crystal & system & method & remark & elastic constant C44 [GPa] & elastic constant C55 [GPa] & elastic constant C66 [GPa] \\
\hline
Se-for-anion substituted Pca21 Hf$_{0.5}$Zr$_{0.5}$O$_{2}$, 6.25% of the anion sites & stress-free, one quasi-random Hf16Zr16O60Se4 cell, single domain, axis 1 the long one and 3 along the polarization as counted from fluorite & PBEsol & not checked against measurements & 45 & 77 & 98 \\